Simulation summary

MACE-MPA-0 (machine-learned potential) predicts that Sn2HfO4 (space group P4_2/mbc) has a lowest zone-center optical phonon frequency (negative if imaginary) of 49.24 1/cm.

MACE-MPA-0 (machine-learned potential) gives CrPtPdNi (space group P2/m) (remark: not the ground state) a lowest zone-center optical phonon frequency (negative if imaginary) of 61.48 1/cm.

PET-OMat-S (machine-learned potential) gives NiPd3 (space group Cmmm) a lowest zone-center optical phonon frequency (negative if imaginary) of 66.52 1/cm.

rev-vdW-DF2 gives HfSnSe4 (space group P-3m1) (-1% biaxial strain in the (0001) plane) a lowest zone-center optical phonon frequency (negative if imaginary) of 22.91 1/cm.

SevenNet-0 (machine-learned potential) gives Gd3O2F4 (space group I4/mmm) a lowest zone-center optical phonon frequency (negative if imaginary) of -35.85 1/cm.

PET-MAD-S 1.6 (machine-learned potential) gives Rb6H4ClF (space group C2/m) a lowest zone-center optical phonon frequency (negative if imaginary) of 41.22 1/cm.

EAM (force field) gives Pd3Al5 (space group Pmmm) (remark: doubtful: it relaxed to a cell whose proportions differ from the given one's by over 8%) a lowest zone-center optical phonon frequency (negative if imaginary) of 88.99 1/cm.

HSE06 gives a two-dimensional crystal of WMoS3Se (-2% uniaxial strain in its plane, at right angles to a shortest lattice vector) a lowest zone-center optical phonon frequency (negative if imaginary) of 133.9 1/cm.

WC predicts that Na2SnI4 (space group Cmmm) has a lowest zone-center optical phonon frequency (negative if imaginary) of 33.87 1/cm.

PET-MAD-S 1.6+D3(BJ) (machine-learned potential) gives BiN2F5 (space group Immm) a lowest zone-center optical phonon frequency (negative if imaginary) of -83.13 1/cm.

r2SCAN predicts that BaLiSi (space group P6_3/mmc) (remark: doubtful: it relaxed to a cell whose proportions differ from the given one's by over 8%) has a lowest zone-center optical phonon frequency (negative if imaginary) of 61.28 1/cm.

HSE06 predicts that Ni4Cd3Al (space group I4/mmm) has a lowest zone-center optical phonon frequency (negative if imaginary) of 78.10 1/cm.

PET-OMAD-S (machine-learned potential) predicts that Sn2Ge5Te7 (space group R-3m) has a lowest zone-center optical phonon frequency (negative if imaginary) of -51.84 1/cm.

MACE-MPA-0 (machine-learned potential) gives PtPd2Ni6 (space group C2/m) a lowest zone-center optical phonon frequency (negative if imaginary) of 85.32 1/cm.

PBEsol gives Li2Ba2PBi (space group P-6m2) a lowest zone-center optical phonon frequency (negative if imaginary) of 61.55 1/cm.

MACE-MPA-0 (machine-learned potential) predicts that In2GaP2As (space group Cm) has a lowest zone-center optical phonon frequency (negative if imaginary) of 67.35 1/cm.

SevenNet-0+D3(BJ) (machine-learned potential) gives C20H8Se2 (space group P2_1/c) (remark: doubtful: it relaxed to a cell whose proportions differ from the given one's by over 8%) a lowest zone-center optical phonon frequency (negative if imaginary) of 30.02 1/cm.

HSE06 gives AuHg4 (space group I4/m) a lowest zone-center optical phonon frequency (negative if imaginary) of -29.25 1/cm.

EAM (force field) gives Co3PdNi4 (space group Pmm2) a lowest zone-center optical phonon frequency (negative if imaginary) of 63.29 1/cm.

SevenNet-l3i5 (machine-learned potential) gives BaCa2Hg4 (space group Immm) a lowest zone-center optical phonon frequency (negative if imaginary) of 25.28 1/cm.

PBEsol predicts that GaAl4As5 (space group I-4m2) has a lowest zone-center optical phonon frequency (negative if imaginary) of 63.89 1/cm.

PET-MAD-S 1.6 (machine-learned potential) gives Sc2NaInSe4 (space group P2/m) a lowest zone-center optical phonon frequency (negative if imaginary) of 62.12 1/cm.

HSE06 predicts that Sc4ZrZn5 (space group P4/mmm) has a lowest zone-center optical phonon frequency (negative if imaginary) of 71.68 1/cm.

r2SCAN+D3(BJ) predicts that C10H4N2S2 (space group P-1) (at 2 GPa) has a lowest zone-center optical phonon frequency (negative if imaginary) of 67.89 1/cm.

PBEsol predicts that Mg4IrCu3 (space group P4/mmm) has a lowest zone-center optical phonon frequency (negative if imaginary) of 31.34 1/cm.

PET-MAD-S 1.6 (machine-learned potential) predicts that ScInAl2N4 (space group P4/mmm) has a lowest zone-center optical phonon frequency (negative if imaginary) of -103.8 1/cm.

PBEsol+D3 predicts that AlInSi2Te6 (space group P312) has a lowest zone-center optical phonon frequency (negative if imaginary) of 47.80 1/cm.

PBEsol gives SnSiO4 (space group F-43m) a lowest zone-center optical phonon frequency (negative if imaginary) of -120.6 1/cm, a one-third of the trace of the high-frequency dielectric tensor of 2.255, a static refractive index n(0) averaged over directions of 1.502 and a linear birefringence (e-ray index minus o-ray index) of 0.000.

MACE-MPA-0 (machine-learned potential) gives Pd2Cu3Au3 (space group P2/m) a lowest zone-center optical phonon frequency (negative if imaginary) of 30.17 1/cm.

MACE-MPA-0 (machine-learned potential) predicts that In2Al5As6P (space group R3m) has a lowest zone-center optical phonon frequency (negative if imaginary) of 30.40 1/cm.

PBEsol gives RuNi3Cu4 (space group Cmm2) a lowest zone-center optical phonon frequency (negative if imaginary) of 122.2 1/cm.

LDA predicts that Mn2CrSi (space group I4/mmm) (remark: doubtful) has a lowest zone-center optical phonon frequency (negative if imaginary) of 86.55 1/cm.